First-principles data

At the SevenNet-l3i5+D3(BJ) (machine-learned potential) level, MgCd3S2Se2 (Cm) (-3% biaxial strain in the (001) plane, other dimensions held) shows a ΔE vs. the undeformed cell of 17.20 meV per atom and a mean biaxial stress (tension positive) of -3.734 GPa. According to PBE+SOC, hexagonal HfSiC2 (P63mc, No. 186) (+1% equibiaxial strain in (10-10)) has a ΔE vs. the undeformed cell of 2.584 meV per atom and a mean biaxial stress (tension positive) of 3.067 GPa. At the RPBE level, CsCl-type RuSi (Pm-3m) (-4.5% uniaxial strain along [001]) shows a ΔE vs. the undeformed cell of 37.77 meV per atom and a uniaxial tensile stress (negative in compression) of -21.85 GPa. According to GGA-PBEsol, monoclinic Rb2CaHfSe4 (C2/m, No. 12) ([100] axis strained uniaxially by +1.2%) has a ΔE vs. the undeformed cell of 0.695 meV per atom and a uniaxial tensile stress (negative in compression) of 0.690 GPa. At the EAM (force field) level, PdAu (R-3m) (-1% biaxial strain in the (0001) plane) shows a ΔE vs. the undeformed cell of 2.317 meV per atom and a mean biaxial stress (tension positive) of -2.407 GPa. According to GGA-PBE, monoclinic Ba2LaNbO6 (C2/m, No. 12) (-2% equibiaxial strain in (001)) has a ΔE vs. the undeformed cell of 7.089 meV per atom and a mean biaxial stress (tension positive) of -3.487 GPa. According to EAM (force field), Cu (Fm-3m) (-1% biaxial strain in the (001) plane) has a ΔE vs. the undeformed cell of 0.856 meV per atom and a mean biaxial stress (tension positive) of -1.202 GPa. At the r²SCAN level, a two-dimensional structure of HfS3 (+1.6% equibiaxial in-plane strain) shows a ΔE vs. the undeformed cell of 4.688 meV per atom and an average in-plane stress (tensile positive) of 2.084 N/m. According to DFT-LDA, tetragonal SnPb2S3 (I4/mmm, No. 139) ([001] axis strained uniaxially by +0.75%) has a ΔE vs. the undeformed cell of 0.679 meV per atom and a uniaxial tensile stress (negative in compression) of 1.170 GPa. According to r²SCAN, tetragonal BaSr2Sn3O9 (P4/mmm, No. 123) (uniaxial ε_[110] = +2.4%, ε_⊥ = 0) has a ΔE vs. the undeformed cell of 6.517 meV per atom and a uniaxial tensile stress (negative in compression) of 6.668 GPa. According to GFN1-xTB (tight binding), orthorhombic Al3InP4 (Amm2, No. 38) ([100] axis strained uniaxially by +0.75%) has a ΔE vs. the undeformed cell of 0.351 meV per atom and a uniaxial tensile stress (negative in compression) of 0.633 GPa. At the SevenNet-0 (machine-learned potential) level, 19H-SiC (P3m1) (-0.5% biaxial strain in the (10-10) plane) shows a ΔE vs. the undeformed cell of 0.692 meV per atom and a mean biaxial stress (tension positive) of -2.131 GPa. At the SevenNet-0 (machine-learned potential) level, orthorhombic BaSrZr2O6 (Amm2, No. 38) (+1% equibiaxial strain in (001)) shows a ΔE vs. the undeformed cell of 2.630 meV per atom and a mean biaxial stress (tension positive) of 2.748 GPa. At the r²SCAN level, antifluorite Li2O (-1.6% equibiaxial strain in (111)) shows a ΔE vs. the undeformed cell of 2.924 meV per atom and a mean biaxial stress (tension positive) of -3.476 GPa. According to GGA-PBEsol, zincblende ZnS ([111] axis strained uniaxially by +1%) has a ΔE vs. the undeformed cell of 0.633 meV per atom and a uniaxial tensile stress (negative in compression) of 1.212 GPa. According to PET-OMat-S (machine-learned potential), tetragonal LaIrSi3 (I4mm, No. 107) (-2% equibiaxial strain in (001)) has a ΔE vs. the undeformed cell of 9.856 meV per atom and a mean biaxial stress (tension positive) of -4.514 GPa.